Calculated properties

- CsCl-type CaTl (Pm-3m): r2SCAN interband ε2 (0.5 eV) 22, interband ε2 (0.75 eV) 19, interband ε2 (1 eV) 23, interband ε2 (1.25 eV) 19, interband ε2 (1.5 eV) 13, interband ε2 (2 eV) 5.0
- LiSrAcS3 (P21/m): r2SCAN+rVV10 mean electron effective mass 0.53 m_e